Simulation summary

orthorhombic GaTiSe3 (Pnma) was studied in r²SCAN+SOC, where its magnetocrystalline anisotropy coefficient equals 0.046 MJ/m³ and its magnetocrystalline anisotropy (MCA) equals 0.035 meV per magnetic atom.

Within r²SCAN, tetragonal CaNiRhP2 (I4/mmm) is found to have a density of states at the Fermi level of 0.25 per eV per atom.